Simulation summary

Al3Ga2Zn2 (P-1) | r²SCAN | mean atoms-in-molecules (AIM) basin volume for Zn 18.0 Å^3 | mean atoms-in-molecules (AIM) basin volume for Ga 21.0 Å^3 | mean atoms-in-molecules (AIM) basin volume for Al 13.8 Å^3
HfRb2Se3 (Cmcm) | r2SCAN+rVV10 | mean atoms-in-molecules (AIM) basin volume for Rb 29.9 Å^3 | mean atoms-in-molecules (AIM) basin volume for Hf 14.8 Å^3 | mean atoms-in-molecules (AIM) basin volume for Se 42.2 Å^3